DFT results

Compound & Case & Method & Remark & Enthalpy relative to the separated reactants at 298 K [kJ/mol] \\
\hline
the reactant complex of the gas-phase insertion SnCl2 + SiCl2 → Sn(SiCl3)Cl & singlet & PBE0-D3(BJ)//ωB97X-D3(BJ) & not checked against measurements & -78.4 \\
reactant complex of the gas-phase ligand exchange Hf(N(CH3)2)4 + Al(CH3)2Cl → Hf(N(CH3)2)3Cl + Al(N(CH3)2)(CH3)2 & singlet & PBE0-D3(BJ)//ωB97X-D3(BJ) & not checked against measurements & -126.9 \\
the reactant complex of the gas-phase ligand exchange YCp3 + Al(CH3)3 → Y(CH3)Cp2 + Al(CH3)2Cp & singlet & PW6B95-D3(BJ)//ωB97X-D3(BJ) & not checked against measurements & -43.1 \\
reactant complex of the gas-phase abstraction Ru(C6H6)(chd) + O → Ru(cyclo[CH2CHCHCHCHCH])(C6H6) + OH & triplet; chd: 1,3-cyclohexadiene & PBE0-D3(BJ)//ωB97X-D3(BJ) (ωB97X-V for some structures) & not checked against measurements & -208.0 \\
the product complex of the gas-phase ligand exchange Sn(CH3)2Cl2 + Al(CH3)3 → Sn(CH3)3Cl + Al(CH3)2Cl & singlet & PW6B95-D3(BJ)//ωB97X-D3(BJ) & not checked against measurements & -130.1 \\
reactant complex of the gas-phase ligand exchange MoO2(acac)2 + Al(CH3)2Cl → MoO2(acac)Cl + Al(acac)(CH3)2 & singlet; acac: acetylacetonate & PW6B95-D3(BJ)//ωB97X-D3(BJ) (ωB97X-V for some structures) & not checked against measurements & -131.9 \\
reactant complex of the gas-phase abstraction Rh(EtCp)(cod) + H → Rh(cyclo[CH2CH2CHCHCH2CHCHCH])(EtCp) + H2 & doublet; cod: 1,5-cyclooctadiene & ωB97M-V//ωB97X-D3(BJ) & not checked against measurements & 0.6 \\
reactant complex of the gas-phase protolysis TaH3Cp2 + HCl → TaH2Cp2Cl + H2 & singlet & PBE0-D3(BJ)//ωB97X-D3(BJ) & not checked against measurements & -34.4 \\
reactant complex (RC) for the ligand-exchange reaction WHCl4 + BH3 → WH2Cl3 + BH2Cl in the gas phase & doublet & PW6B95-D3(BJ)//ωB97X-D3(BJ) (ωB97X-V for some structures) & not checked against measurements; strong spin-orbit coupling is left out & -116.3 \\
reactant complex of the gas-phase abstraction Ni(acac)2 + NH2 → Ni(CH3C(O)CHC(CH2)O)(acac) + NH3 & quartet; acac: acetylacetonate & PBE0-D3(BJ)//ωB97X-D3(BJ) & not checked against measurements; a ground state's spin is unsure & -66.6 \\
reactant complex of the gas-phase protolysis Co(tmeda)Cl2 + H2O2 → Co(tmeda)(OOH)Cl + HCl & quartet; tmeda: tetramethylethylenediamine & r²SCAN-D4//ωB97X-D3(BJ) & not checked against measurements & -64.9 \\
the reactant complex of the gas-phase oxidative addition Co(CO)3 + HBr → CoHBr(CO)3 & doublet & ωB97M-V//ωB97X-D3(BJ) & not checked against measurements & -18.1 \\